First-principles data

Task: estimate the DFT-PBEsol result for magnesium gallate (MgGa₂O₄) (space group Cmcm).
Answer: atomic volume 9.4 Å^3/atom

Q: What does DFT-HSE06 give for TiVW₂ (space group Cmmm)?
A: The atomic volume is 15.2 Å^3/atom.